Calculated properties

HSE06 gives the Ti-N pair (Ti_{Hf}–N_{O}) in monoclinic HfO2 (space group P21/c) (charge +2, spin 1/2, on the O site with 3 Hf at a mean 2.08 Å, about C1 symmetry, nucleus: Hf with 7 O at 2.02 to 2.25 Å, 3.04 Å from the atom with the most spin) (remark: hardly checked against measurements for such a metal; the isotropic part lacks core polarization) an A_iso(¹⁷⁷Hf) of 29.5 MHz and an axial part (A∥ − A_iso)/2 of the ¹⁷⁷Hf hyperfine tensor of 2.80 MHz.